Simulation summary

A surface Ir atom (bonded to 9 Ir, and to Cl and W of the adsorbate; 0.1 Å above the adsorbate-free surface's top heavy atom; one of 2 alike) beside intact adsorbed WCl5 on clean Ir(111) (surface coverage 0.98 nm⁻²) was studied in PBEsol ΔSCF on r2SCAN+rVV10 geometries (remark: its lab check passed, but had no case like this), where its binding energy of the Ir 4f7/2 photoemission line (zero at the Fermi level, calibrated using one measured line) equals 60.63 eV and its iridium 4f7/2 core-electron binding energy shift (ΔCEBE) from the same level in the substrate equals -0.17 eV.